## Zn7S4Se3 (R3m, rhombohedral), ordered, space group R3m, 43% unlike pairs
PBEsol+U results
remark: doubtful: it includes the strain energy of another functional's geometry
ΔE relative to the R3m ordered structure (29% unlike pairs): 0.185 meV atom⁻¹

## In4Ga3As7 (R3m), R3m order with 14% unlike pairs
WC results
remark: doubtful: it includes the strain energy of another functional's geometry
ΔE relative to the R3m ordered structure (29% unlike pairs): -0.302 meV atom⁻¹